compound & symmetry & system & method & DOS within ~0.2 eV of EF [states/eV per atom] & E_strain [meV/atom] & longitudinal stress in uniaxial tension (+) or compression (−) [GPa] \\
\hline
Ca2Au2Cu3 & C2/m & +2.4% uniaxial strain along [001] & PBEsol & 0.319 & 2.039 & 1.500 \\